First-principles data

compound	space group	system	measured	theory	remark	result
rutile VO₂(100) surface	-	film thickness 9.1 Å	bulk VO2 (P21/c): band gap = 0.6 eV (298 K)	PBEsol+U	-	calculated VBM–CBM gap 0.00 eV
BaIr8P4	I4/m	(110) surface, 22.0 Å film	-	DFT-r2SCAN	-	work function φ 5.18 eV
Nb₂TiSe₆	-	point defect Cl_Se (next to 1 Nb and 2 Ti) in a sheet, 1 in every 18 substituted	-	GFN1-xTB (tight binding)	-	electronic density of states near the Fermi level (within about 0.4 eV) 0.951 states/eV per atom
NbCo₃	-	thin (0001)-oriented layer, approx. thickness 14 Å, Cu instead of the outermost Co	-	vdW-DF2	-	calculated VBM–CBM gap 0.00 eV
CaSc₂Zn₉	C2/m, monoclinic	-	-	r2SCAN+D3(BJ)	-	electronic density of states near the Fermi level (within about 0.4 eV) 0.508 states/eV per atom
PdNi2B	Cmcm	Ga substituting for B, 1 in 6	-	vdW-DF-cx	doubtful: it includes the strain energy of another functional's geometry	energy of substitution 0.92 eV
W2SnS4Se2	-	Cl substituting for Se (next to 1 Sn and 2 W) in a sheet, 16.7% Cl	-	DFT-r2SCAN	-	thickness t measured between outermost atomic centres 3.492 Å; areal strain based on area per atom 1.567 %
CsZnAs(112̄0) surface	P6̄m2, hexagonal	film thickness 10.6 Å	-	PBEsol+D3	-	CBM depth below vacuum 2.31 eV
H₄CdCN₂OCl₂	P1̄, triclinic	point defect Te_Cl (2-fold site), 1 in every 8 substituted	-	r2SCAN+D3(BJ)	-	total spin magnetic moment of the cell 1 μ_B; maximum local spin moment 0.392 μ_B
SrTl	Pm3̄m, cubic	-	-	DFT-r2SCAN	-	electronic density of states near the Fermi level (within about 0.2 eV) 0.524 states/eV per atom; Fermi velocity averaged over the Fermi surface 8.724 10⁵ m/s
D019 WIr₃	P6₃/mmc, hexagonal	point defect Nᵢ⁰, 24-atom supercell, Ir-rich conditions	-	DFT-r2SCAN	-	formation energy E_f 3.27 eV
Ti3Sn	Pm-3m	V substituting for Sn, 1 in 8	-	optB86b-vdW	doubtful: it includes the strain energy of another functional's geometry	energy of substitution 1.18 eV
Sr8TeSe5	C2/m	-	-	PET-OMAD-S (machine-learned potential)	-	heat of formation -1.68 eV/atom
CrAl3	-	(0001) film, about 9 Å thick	-	DFT-HSE06	doubtful	work function φ 4.29 eV
Ba₂HgAsBi(100) surface	Cmc2₁, orthorhombic	film thickness 7.2 Å	-	HSE12	-	calculated VBM–CBM gap 1.33 eV
LuTaN₂O	Pmc2₁, orthorhombic	point defect V_N⁰ (site 2 of 3), cell size N_atoms = 40	-	DFT-r2SCAN	-	avg. 1NN radial relaxation around the defect (+ outward, − inward) 0.024 Å; max. displacement of host atoms 0.125 Å